{"formula": "Ta2NbC3", "sg": "#139", "xc": "PET-OMAD-S (machine-learned potential)", "elastic constant C44 [GPa]": 111.0, "Poisson's ratio (Hill average)": 0.282, "longitudinal speed of sound in a polycrystal [km/s]": 6.364, "transverse speed of sound in a polycrystal [km/s]": 3.507, "elastic Debye temperature [K]": 523.6}
{"formula": "InGaSe2", "sg": "#160", "xc": "PBE+D3(BJ)", "remark": "without LO-TO splitting", "highest zone-center phonon [cm-1]": 264}
{"formula": "K2SbNbO6", "sg": "#25", "case": "Na_K defect, 1 of 8 replaced", "xc": "r²SCAN+D3(BJ)-ATM+SOC", "remark": "doubtful: it includes the strain energy of another functional's geometry", "substitution energy [eV]": 0.3}
{"formula": "GeSiO4 (100)", "sg": "#4", "case": "4.4 Å thick film", "xc": "PBE+D3(BJ)", "ionization potential [eV]": 8.2}
{"formula": "anti-CdI2-type Ti2O", "xc": "DFT-r2SCAN", "volume [Å³/atom]": 12}
{"formula": "TaNbN", "sg": "#129", "case": "S_N defect, 1 of 8 replaced", "xc": "DFT-PBE", "remark": "doubtful: it includes the strain energy of another functional's geometry", "substitution energy [eV]": 2.2}
{"formula": "CuGaAsBr", "sg": "R3m", "case": "(11-20) surface, 6.1 Å film", "xc": "PBE+D4", "remark": "doubtful: it includes the strain energy of another functional's geometry", "surface energy [J/m2]": 0.5}
{"formula": "Si4C3Ge", "sg": "#215", "case": "B_Si defect, 1 of 32 replaced", "xc": "DFT-PBEsol", "remark": "doubtful", "density of states within about 0.4 eV of the Fermi level [states/eV per atom]": 0.162}
{"formula": "rhombohedral Bi (0001)", "case": "7.8 Å thick film", "expt.": "Bi (phase not stated): mean surface energy = 0.501 J/m² (509 to 518 K)", "xc": "WC", "remark": "doubtful: it includes the strain energy of another functional's geometry", "surface energy [J/m2]": 0.3}
{"formula": "AlB3P4", "sg": "#215", "xc": "GFN1-xTB (tight binding)", "volume [Å³/atom]": 14}
{"formula": "WMo2Si6 (001)", "sg": "#21", "case": "6.6 Å thick film", "xc": "PET-MAD-S 1.6 (machine-learned potential)", "surface energy [J/m2]": 1.9}
{"formula": "ScNbH2", "sg": "#47", "case": "neutral H_i defect, 32-atom cell, μi = μi(pure element)", "xc": "WC", "remark": "doubtful: it includes the strain energy of another functional's geometry", "formation energy [eV]": -0.9}